## amorphous phase of MgSiO3, reaction Si-O + H2 → Si-H + H-O of one molecule with one Si-O bond, at one 1.63 Å bond picked as typical, with the attacked Si bonded to 4 O, and the leaving O to 1 Si and 2 Mg at angles of 117° and 125° to the bond
r2SCAN on r2SCAN+rVV10 geometries results
remark: the same calculation in r2SCAN+rVV10 missed its lab check on reaction energies; a learned potential made the glass; other bonds change too; the search is unsure in glasses with a metal
ΔE_r with respect to the isolated gas molecule and the empty glass host (exothermic if < 0): 1.95 eV

## Si(111), with one H on each top Si atom, etch step (*Si)3Si(CH3) + HF(g) → (*Si)2SiF(CH3) + *SiH (HF breaking the Si-Si back bond), 1.15 nm² cell
RPBE//r2SCAN+rVV10 results
remark: r2SCAN+rVV10 missed its lab check on barriers; a lower path may exist
E(TS) − E(adsorbed reactants): 2.19 eV
transition state energy E_TS referenced to the free reactants: 2.17 eV
reverse barrier: 1.84 eV

## amorphous In2O3, In atom (bonded to 6 O; 3.49 Å from the defect) at interstitial H (charge -1; as a hydroxyl; nearest metals In at 2.6 Å, In at 2.7 Å, In at 2.9 Å, In at 3.2 Å and In at 3.2 Å)
LAK on r2SCAN geometries results
remark: such values missed their lab check, which had only other elements; a learned potential made the glass; metals trap two of the electrons, and in HSE06 such forms are almost never as stable as charge +1; includes a lasting rearrangement of the glass
indium-115 quadrupolar coupling C_Q: 241 MHz

## breaking of the silicon-oxygen (Si-O) bond of Si(CH2OH)(OH)2-OSiH3, a cluster model of a low-k film or a silane monolayer, by the F⁻ anion in water, 3 further explicit waters, etchant at 1 mol/L, associative path
PBE0-D3(BJ)/SMD//B3LYP-D4 results
remark: this method missed its lab check
complexation free energy at 25 °C (reactant complex minus separated reactants): 9.0 kJ/mol
ΔG‡(TS1) vs. separated reactants (Si–F formation, 25 °C): 35.7 kJ/mol
free energy of the adduct intermediate relative to the isolated reactants at 25 °C: 23.3 kJ/mol
Gibbs energy at 25 °C of the second transition state, where the silicon–oxygen bond breaks, referenced to infinitely separated reactants: 52.0 kJ/mol
product-complex free energy at 25 °C, referenced to the free reactants: 22.0 kJ/mol

## shorted capacitor of polar (Pca21) Hf0.5Zr0.5O2 (001) on Ti-ended TiN(111) and under Mo(110), 8 cation planes thick, ordered alloy, rock-salt TiN and bcc Mo strained to fit the film, abrupt single-domain model, polarization counted from cubic fluorite, polarized toward the top interface, planes counted from the interface that the polarization points away from
r2SCAN+rVV10 results
remark: not checked against measurements
LDOS at E_F (cation plane 1): 0.19 per eV per cation
LDOS at E_F (cation plane 2): 0.0086 per eV per cation
LDOS at E_F (cation plane 3): 0.00094 per eV per cation
LDOS at E_F (cation plane 4): 7.7e-05 per eV per cation
LDOS at E_F (cation plane 5): 5.1e-05 per eV per cation
LDOS at E_F (cation plane 6): 0.00070 per eV per cation

## zinc-blende GaP [F-43m], vacancy of P, net spin 0 μB at charge +3 and 1 μB at charge +2
DFT-r2SCAN results
remark: one charge is never the lowest (negative U); one charge would lose its carrier to a band; such energies were too low in their lab check
E_em^vert (e⁻ capture, initial q = +3): 1.57 eV
vertical optical ionization energy, hole to the valence band, initial charge state +3: 0.28 eV

## a-In-Ga-O (cation ratio In:Ga = 1:5), O atom (bonded to 1 In and 2 Ga; 3.43 Å from the defect) at interstitial H (charge -1; as H on metal; nearest metals In at 1.8 Å, In at 2.0 Å, Ga at 2.8 Å, Ga at 2.8 Å and In at 3.2 Å)
HSE06 on r2SCAN geometries results
remark: such values missed their lab check; a learned potential made the glass; usually not the lowest form at this charge; includes a lasting rearrangement of the glass; the sign means little, as η is near 1
C_Q(¹⁷O): -5.22 MHz

## C-type yttria, Si_{Y} center, charge +2, C1 but nearly C2 symmetry, local vibrational mode: the 2nd highest of 4
DFT-r2SCAN results
fraction of the mode's kinetic energy localized on the defect's Si atom: 0.38
fraction of the mode's kinetic energy on an O atom 1.69 Å from the defect's Si (larger fraction of 2 such atoms): 0.32
fractional contribution to the mode's kinetic energy from the smaller contributor of 2 oxygen atoms 1.69 Å from the defect's silicon: 0.15
fraction of the mode's kinetic energy on an O atom 1.68 Å from the defect's Si (larger fraction of 2 such atoms): 0.06
fractional contribution to the mode's kinetic energy from the smaller contributor of 2 oxygen atoms 1.68 Å from the defect's silicon: 0.03
tilt of the defect Si atom's oscillation direction away from ⟨110⟩: 14 degrees